Formula, System, Theory, Remark, "Shortest Mn–O separation, defect charge +2 [Å]"
magnesia, Mn_i, r²SCAN, this charge state isn't settled, 1.80